First-principles data

According to r²SCAN, tetragonal GaRh₃ (space group I4/mmm, no. 139) has a (ρλ)_ab of 19.93 10⁻¹⁶ Ω m² and a c-axis resistivity–mean free path product of 21.64 10⁻¹⁶ Ω m².